DFT results

## SrCu2TiO4 (space group P-1)
HSE06 hybrid DFT results
magnetic moment per atom: 0.00 μ_B/atom

## Gd2IrTe (space group P2_1/m)
r²SCAN+rVV10 results
remark: the magnetic order is undecided
largest atomic magnetic moment: 7.09 μB
magnetization: 0.00 T
abs((N_↑ − N_↓)/(N_↑ + N_↓)) at E_F: 0.00 %
lowest energy among non-FM spin configurations, referenced to FM: -2 meV per magnetic atom

## TaPd2Cu (space group I4/mmm), neutral Pd vacancy
r²SCAN with the RPA's correction results
RPA-corrected E_f(V_Pd): 2.84 eV

## Sc2Ir3Al9 (space group C2/c), (010) surface
r2SCAN meta-GGA results
E_surf: 1.70 J/m²